DFT results

monoclinic Au₃RbS₂ in C2/m, #12 (-2.25% uniaxial deformation along [010], cell otherwise fixed) was studied in PBE, where its CBM effective mass equals 0.40 m_e. rhombohedral Hf₂Si₃C₅ in R3m, #160 was studied in PBE, where its CBM effective mass equals 0.74 m_e. Within PBE, rhombohedral Zn₅SSe₂Te₂ in R3m, #160 (ε_[112̄0] = -1.2%, uniaxial) (remark: doubtful: the differences between the cells may be largely numerical noise or rounding) is found to have a CBM effective mass of 0.09 m_e. orthorhombic SnGeSi₂O₈ in Pmmm, #47 (+2.25% shear deformation between [100] and [001]) was studied in PBE, where its CBM effective mass equals 0.28 m_e. hexagonal VRbCl₃ in P6₃/mmc, #194 was studied in r2SCAN, where its CBM effective mass equals 2.11 m_e. Within PBE, orthorhombic Ti₂PbSrO₆ in Pmm2, #25 (remark: doubtful) is found to have a CBM effective mass of 0.66 m_e. cubic perovskite lead hafnate was studied in rSCAN, where its CBM effective mass equals 0.29 m_e. rhombohedral gallium phosphide (GaP) in R3̄m, #166 was studied in PBE+D4, where its CBM effective mass equals 0.28 m_e. In experiments on GaP (F-43m), the electron mass is 0.35 m_e (298 K).